First-principles data

Crystal; System; Method; Remark; Mo 3d5/2 core-level binding energy (CLBE, Fermi-level reference, aligned to one measured peak) [eV]; Mo 3d5/2 binding energy shift relative to the substrate peak [eV]; Initial-state component of the Mo 3d5/2 binding energy shift with respect to the substrate line [eV]; Final-state (screening) contribution to the Mo 3d5/2 binding energy shift from the substrate line [eV]
0.5 ML O(3-fold hollow)/Mo(110)-(2×1); "surface Mo atom (bonded to O and 10 Mo, and to Cl of the adsorbate; 1.1 Å below the adsorbate-free surface's top heavy atom) beside intact adsorbed SiMe3Cl, coverage 0.89 per nm²"; r2SCAN ΔSCF on r2SCAN+rVV10 geometries; "its lab check passed, but had no case like this; at best metastable, as a reacted form is lower"; 228.12; 0.22; 0.37; -0.15